| crystal | symmetry | case | method | remark | result |
|---|---|---|---|---|---|
| free-standing fluorite (Fm-3m) CeO2(111) slab with 6 cation layers | - | 1×2 lateral cell (102 Å²), no adsorbates, 1 substitutional Zr at Ce sites, dopants in the subsurface cation layer | one-shot HSE06 on r2SCAN+rVV10 orbitals and geometries | not checked against measurements | solution energy (taking up monoclinic ZrO2 and giving off fluorite CeO2) 0.618 eV per Zr |
| the aqueous equilibrium [Hf(OH)2(H2O)6]²⁺ + C2H5NO2 ⇌ [Hf(C2H4NO2)(OH)(H2O)4]²⁺ + 3 H2O | - | ligand, in any protonation state: acetohydroxamate | ωB97M-V/C-PCM//B3LYP-D4 with no outer waters | not checked against measurements, and ωB97M-V/SMD's mean absolute error on binding constants is 9.3 log units | base-10 logarithm of the equilibrium constant at 25 °C 12.4 |
| fluorinated α-Al2O3(0001), with 10.2 F per nm² | - | ligand transfer F* + AlCl(CH3)2 → CH3* + AlFCl(CH3), which hands CH3 to a top Al atom (originally bonded to 2 O and 2 F; already with 1 CH3 in place of as many F), 1.37 nm² cell | HSE06-D3(BJ)//r2SCAN+rVV10 | not checked against measurements; the starting surface has a lower form | adsorption energy of the unreacted molecule (negative = exothermic) -1.71 eV; final-state energy before desorption, relative to the separated reactants -0.34 eV |
| GaAlSb2 | P-4m2 | Se on Sb's site, an ordered alloy | DD-RSH-CAM | spin-orbit coupling matters here, and is left out; a less sure level; may be too deep; this method missed its lab check | trap level Et − Ev (+/0) 1.09 eV; trap depth Ec − Et (+/0) 0.07 eV |
| amorphous In-Ga-Zn oxide (In:Ga:Zn = 2:3:1) | - | O atom (neighbours Ga at 1.92 Å (which has 4 O), Ga at 1.97 Å (5 O), Ga at 1.98 Å (4 O), In at 2.43 Å (6 O)), defect-free, quenched sample 6, 1 eV broadening, energy scale calibrated to ZnO's measured peak | r2SCAN with half a core hole | such values missed their lab check; a learned potential made the glass | O K-edge onset energy (σ = 0.25 Mb) 532.94 eV; center of gravity of the O K-edge absorption from 528 to 548 eV 538.99 eV; energy position of peak 1 of 2 in the O K-edge X-ray absorption near-edge structure 535.4 eV; energy position of oxygen K-edge XANES peak 2 of 2 538.7 eV |
| individual magnesium atom adsorbed on Si(111) whose outermost atoms are each terminated by one hydrogen atom | - | - | transition-state theory on r2SCAN+rVV10 | this method missed its lab check on barriers; the prefactor is assumed, and may be tenfold off; only a scale, as the barrier is under 3 kT | jump rate per path along the easiest diffusion direction at 25 °C 4.4e+12 s⁻¹; jump rate per path along the easiest diffusion direction at 100 °C 5.9e+12 s⁻¹; jump rate per path along the easiest diffusion direction at 250 °C 8.9e+12 s⁻¹; jump rate per path along the easiest diffusion direction at 400 °C 1.2e+13 s⁻¹ |
| clean Ge(001)-(2×1) surface | - | band of the Si-H stretch of SiH2 bonded to C and Ge (2 modes per cell) at the reacting site after the step SiH3CH3(g) → SiH2CH3* + H* (at the two atoms of one dimer (bare Ge and bare Ge)), slab model with a cell area of 2.6 nm² | GGA-PBEsol | not checked against measurements; the product may have lower forms; rough, from few k-points | absolute IR intensity A per cell (E ∥ surface, both directions summed) 210 km/mol |
| α-cristobalite SiO2(101) at a single-silanol coverage of 4.9 groups/nm² | - | etch step (*O)SiF(CH3)2 + HF(g) + H2O(g) → *OH + H2O(g) + SiF2(CH3)2(g) (HF breaking the last Si-O back bond, with H2O as the proton's relay), lateral cell size: 1.63 nm² | transition-state theory on HSE06-D3(BJ)//r2SCAN+rVV10 with a ωB97M-V cluster correction | r2SCAN+rVV10 missed its lab check on barriers; the products lie above the transition state | log₁₀[k(25 °C)/s⁻¹] for reaction from the adsorbed complex -2.3; log₁₀[k(250 °C)/s⁻¹] for reaction from the adsorbed complex 3.8; log₁₀[k(600 °C)/s⁻¹] for reaction from the adsorbed complex 7.0 |
| aqueous complexation reaction [Ga(H2O)6]³⁺ + C5H10NO2S⁻ = [Ga(C5H10NO2S)(H2O)4]²⁺ + 2 H2O | - | ligand, in any protonation state: L-methioninate | PBE0-D3(BJ)/SMD//B3LYP-D4 with 12 explicit outer waters | the same calculation in ωB97M-V/SMD missed its lab check; the method's mean absolute error on like measurements is 3.3 log units | binding constant expressed as log10 K at 25 °C 11.5 |
| amorphous gallium-zinc oxide (1:2 Ga:Zn) | - | O atom (bonded to 4 Zn; 2.90 Å from the defect) at an O vacancy holding two H (charge 0; as two H on metals; the missing O was bonded to 1 Ga and 3 Zn; nearest metals Zn at 2.0 Å, Ga at 2.2 Å, Zn at 2.3 Å, Zn at 2.3 Å and Ga at 3.3 Å) | HSE06 on r2SCAN geometries | such values missed their lab check; a learned potential made the glass | ¹⁷O quadrupole coupling constant (C_Q) 2.64 MHz |
| an O vacancy near the interface of Al2O3 on In-terminated InAs(001) | - | 0.4 Å into the amorphous Al2O3 from interface 1, the upper cation-terminated (001) face of InAs against Al2O3 | HISS | one site in one model; one charge is only metastable; includes a wider rearrangement of the stack; a lower structure may be missing; the same calculation in HSE06 missed its lab check | (+2/+1) charge transition level above the VBM of InAs 0.88 eV; (+2/0) charge transition level above the VBM of InAs 0.85 eV |
| unsupported 6-cation-layer ZrO2 (101) slab cleaved from the tetragonal P42/nmc phase | - | bare slab with 2 Lu replacing Zr in the second cation layer and 1 oxygen vacancy per 45 Å² in-plane cell, indices in the 3.6 × 3.6 × 5.2 Å basis | r2SCAN+rVV10 | not checked against measurements; the k-mesh can miss a band edge; 4f levels left out | ionization energy of the surface near the dopants 6.19 eV; ionisation energy of the far face 7.15 eV; dopant-side electron affinity 1.91 eV; electron affinity χ on the far side of the film 2.87 eV; calculated electronic band gap (counting any surface states) 4.28 eV |
| amorphous indium gallium zinc oxide with an atomic ratio of In:Ga:Zn = 2:1:2 | - | O atom (bonded to 3 In at 2.07 to 2.09 Å), pristine, quenched model 5 | HSE06 on r2SCAN geometries | such values missed their lab check; a learned potential made the glass | ¹⁷O quadrupole coupling constant (C_Q) 3.48 MHz |
| amorphous indium gallium zinc oxide with an atomic ratio of In:Ga:Zn = 3:2:1 | - | In atom (bonded to 6 O; 2.59 Å from the defect) at interstitial H (charge +1; as a hydroxyl; nearest metals In at 2.6 Å, In at 2.6 Å, Ga at 2.6 Å, Ga at 2.7 Å and In at 3.0 Å) | r²SCAN | such values missed their lab check, which had only other elements; a learned potential made the glass; the sign means little, as η is near 1 | quadrupole coupling constant C_Q of ¹¹⁵In -103 MHz; quadrupole asymmetry parameter η 0.94 |
| amorphous indium-zinc oxide (2:1 In:Zn) | - | In atom (bonded to 5 O at 2.08 to 2.33 Å), pristine, quenched model 4 | r²SCAN | such values missed their lab check, which had only other elements; a learned potential made the glass; the sign means little, as η is near 1 | quadrupole coupling constant C_Q of ¹¹⁵In 146 MHz; quadrupole asymmetry parameter η 0.95 |
| Ti3SiC2 (titanium carbosilicide) | P63/mmc | Hf diffusing by the vacancy mechanism, substitutional on the Si site, paired with V_Si | optB86b-vdW on r2SCAN geometries | the same calculation in r2SCAN missed its lab check | activation energy of diffusion at a fixed vacancy concentration 1.04 eV |
| Mo(110)-(2×1) with 0.5 ML of O in threefold hollow sites | - | C atom (in C4H10N; bonded to 2 H, N and C; one of 2 alike) of reacted Hf(NEt2)4 (split into C12H30HfN3 (on O) and C4H10N (on Mo)), adsorbed at an areal density of 0.55/nm² | PBEsol ΔSCF on r2SCAN+rVV10 geometries | its lab check passed, but had no case like this; other products may be lower | binding energy of the C 1s photoemission line (zero at the Fermi level, calibrated using one measured line) 285.16 eV |
| wurtzite AlN | P63mc | Ga on Al's site next to S on N's site, charge +1, atom: Ga with 3 N at 1.90 to 1.91 Å and 1 S at 2.23 Å, part of the defect | r2SCAN ΔSCF | such values missed their lab check, which had only other elements | Ga 2p core-level binding energy shift relative to substitutional Ga on the Al site in charge state 0 0.77 eV; initial-state term of ΔEB(Ga 2p) (reference: Ga on the Al site, defect charge 0) 0.91 eV; Ga 2p XPS shift due to final-state effects (referenced to gallium substituting for aluminum in the 0 charge state) -0.14 eV |
| ordered Hf0.5Zr0.5O2 | Pc | complex formed by Hf-site Sc and Hf-site Sr, polar orthorhombic phase, Hf and Zr in alternate (001) planes, charge 0, spin 1/2, about C1 symmetry, nucleus: Hf with 7 O at 2.02 to 2.24 Å, 2.1 Å from the atom with the most spin | PBEsol on HSE06 geometries | a lower, rearranged state exists; the isotropic part lacks core polarization | ¹⁷⁷Hf isotropic hyperfine parameter a_iso -18.5 MHz; axial part (A∥ − A_iso)/2 of the ¹⁷⁷Hf hyperfine tensor -0.71 MHz |
| reaction Al(CH3CH(CH2)CH3)3Cl* + Ni(tmeda)Cl* → Ni(CH3CH(CH2)CH3)(tmeda)Cl* + Al(CH3CH(CH2)CH3)2Cl* on Al-terminated Ni2Al3(10-11) | - | tmeda: tetramethylethylenediamine | RPBE//rev-vdW-DF2 | this method puts whole depositions too far uphill | ΔE of reaction with adsorbates at infinite separation 2.61 eV |
| aminated monoclinic HfO2(001) with 3.8 × 10¹⁴ cm⁻² bridging NH2 and 3.8 × 10¹⁴ cm⁻² bridging OH | - | C atom (bonded to 3 H and C) of intact adsorbed EtOH, adsorbed at an areal density of 0.95/nm² | r2SCAN on r2SCAN+rVV10 geometries | the surface is metastable, as it has a lower form | atoms-in-molecules (AIM) charge on C in the ground state -0.01 e; Bader charge of C with the core hole (hole charge included) -1.14 e; ΔN_Bader of the adsorbate (core-hole state minus ground state, overestimates charge transfer) 0.09 |
| Hf segregant at the Ti-terminated Ru(0001)/TiN(111) coincidence interface | - | lowest-energy site, one solute atom per 1.01 nm², 16:13 surface unit cell match, twist angle 13.9°, TiN strain 0.3% and 0.3% | r²SCAN | an idealized interface, with no sites tried inside the TiN | nearest Ru neighbour distance from the Hf solute 2.63 Å; QTAIM charge of the Hf solute 1.63 e; atomic magnetic moment of the Hf solute, Hirshfeld partitioning 0.00 μ_B; Voronoi volume of the Hf solute 14.6 Å^3 |
| o-ZrO2 (Pca2_1) anion-codoped with N (1.56% of the anion sites) and H (1.56% of the anion sites) | - | no external stress, supercell composition Zr32O62NH | r2SCAN+rVV10 | - | crystal density 6.006 g/cm3; effective IR-active phonon frequency 312 cm^-1 |
| insertion reaction SiF4 + GeH2 → GeH2FSiF3 in the gas phase | - | - | ωB97M-V//ωB97X-D3(BJ) | - | Eckart tunnelling factor κ at 100 °C for the highest TS 1; Eckart tunnelling factor κ at 200 °C for the highest TS 1; Eckart tunnelling factor κ at 300 °C for the highest TS 1; Eckart tunnelling factor κ at 400 °C for the highest TS 1 |